DFT results

With HSE06, we obtain for the Al<sub>Hf</sub>–Al<sub>Hf</sub> complex in o-HfO<sub>2</sub> (Pca2<sub>1</sub>, No. 29) (charge -1, spin 1/2, about C1 symmetry, nucleus: Hf with 7 O at 2.05 to 2.31 Å, 3.56 Å from the atom with the most spin) (remark: this charge is never the stable one; the electron may be partly the host's own; the isotropic part lacks core polarization) a Hf-177 isotropic HFCC of -7.47 MHz and a dipolar ¹⁷⁷Hf hyperfine coupling constant T (A∥ = a<sub>iso</sub> + 2T) of 0.43 MHz.